DFT results

Calculations on beta′-molybdenum trioxide (gap: HSE06, wavelength: 238, period: 96, width: 29, height: 144) with r2SCAN+U with the gap of HSE06, with independent particles yield a n<sub>film</sub>(238 nm) of 2.86 and a film extinction coefficient at 238 nm of 1.70.

Calculations on RhCo<sub>3</sub>Cu<sub>4</sub>O<sub>8</sub> [No. 166] (gap: HSE06, wavelength: 238, period: 96, width: 29, height: 144) with r2SCAN+U with the gap of HSE06, with independent particles yield a n<sub>film</sub>(238 nm) of 3.09 and a film extinction coefficient at 238 nm of 1.66.